DFT results

## a Ga vacancy near the interface of Al2O3 on In0.5Ga0.5As(110), 1.0 Å into the In0.5Ga0.5As from interface 1, the upper (110) face of In0.5Ga0.5As against Al2O3, at a site bonded to 3 As + 1 O
TASK results
remark: one site in one model; shallow levels aren't counted; the defect moves or rebonds away from this site; includes a wider rearrangement of the stack
preferred charge state in the p-type limit (Fermi level at the In₀.₅Ga₀.₅As VBM): 1 e
stable charge state for the Fermi level at the In₀.₅Ga₀.₅As conduction band minimum: -1 e